1. monoclinic Y6ScGaN8 (P2/m, No. 10), neutral N self-interstitial, 32-atom cell: r2SCAN largest host-atom relaxation distance 0.600 Å
2. tetragonal EuRu2P2 (I4/mmm, No. 139), neutral B in an interstitial position, 25-atom cell: PBEsol largest host-atom relaxation distance 0.995 Å